{"compound": "the reaction CH2CO* + O* → CHCO* + OH* on Ru(10-15)", "method": "optB88-vdW//rev-vdW-DF2", "remark": "not checked against measurements", "reaction energy (each species adsorbed separately) [eV]": 0.09}
{"compound": "MoO2(CH3)I* dissociation into MoO2I* and CH3* on Mo(110)", "method": "RPBE//rev-vdW-DF2", "remark": "this method puts whole depositions too far uphill; a bond is so stretched that an adsorbate may be little more than its pieces", "reaction energy (each species adsorbed separately) [eV]": -0.59}